r²SCAN-L gives NbVP2 (P-3m1) a formation energy of -0.87 eV/atom.
OFR2 predicts that Nb2TiCN2 (P-3m1) has a volume of 10.4 Å³/atom.
HSE predicts that SrCa2O3 (P-3m1) (at 2 GPa) has a calculated band gap of 4.95 eV.
HSE predicts that Ga2CaAs2O7 (R32) has a calculated band gap of 5.33 eV.